Task: estimate the PBEsol ΔSCF on r2SCAN+rVV10 geometries result for a surface Al atom (bonded to 5 O, and to Br of the adsorbate; 0.1 Å below the adsorbate-free surface's top heavy atom) beside reacted HBr (split into Br (on Al) and H (on O)) on clean α-Al$_{2}$O$_{3}$(1$\bar{1}$02) (coverage 0.82 per nm²) (remark: its lab check passed, but had no case like this; its calibration, in a metal, may not carry over; other products may be lower).
Answer: Al 2p3/2 BE (vs. E$_{vac}$ of the adsorbate-free surface, one-point calibration to experiment) 78.99 eV

Q: What does PBEsol ΔSCF on r2SCAN+rVV10 geometries give for a surface Al atom (bonded to 9 Al, and to N of the adsorbate; level with the adsorbate-free surface's top heavy atom; one of 3 alike) beside the adsorbed product of the step NH2* → NH* + H* (earlier: NH2 is adsorbed alone) on Al(111) (clean surface) (coverage 0.91 per nm²) (remark: its lab check passed, but had no case like this; the product may have lower forms)?
A: The Al 2p3/2 binding energy (referenced to the Fermi level, calibrated to one measured line) is 72.93 eV and the ΔBE(Al 2p3/2) vs. the substrate peak is 0.28 eV.

Task: estimate the r2SCAN ΔSCF on r2SCAN+rVV10 geometries result for a surface Al atom (bonded to 3 N, and to N of the adsorbate; level with the adsorbate-free surface's top heavy atom; one of 2 alike) beside reacted HfCp(NMe2)3 (split into C9H17HfN2 (on Al and N) and C2H6N (on Al)) on clean (10$\bar{1}$0)-oriented AlN surface (coverage 0.59 per nm²) (remark: its lab check passed, but had no case like this; its calibration, in a metal, may not carry over; other products may be lower).
Answer: Al 2p3/2 BE (vs. E$_{vac}$ of the adsorbate-free surface, one-point calibration to experiment) 78.16 eV